With rev-vdW-DF2, we obtain for the band of the antisymmetric N-C stretch of CH3 bonded to N (mixed with the rock of CH3 bonded to N; one mode per cell) at the reacting site before the step O-H* + (O)2Hf(C5H5)(NMe2)* → (O)3Hf(C5H5)* + HNMe2 (earlier: HfCp(NMe2)3 binds at O-H and loses NMe2 as HNMe2, then the grafted group loses NMe2 as HNMe2 to another O-H) on amorphous SiO2 with 4.1 OH per nm² (1.5 nm² cell) (remark: such values missed their lab check in r2SCAN+rVV10; one small patch, and a learned potential made the glass) an ω$_{harm}$ of 1131 cm^-1.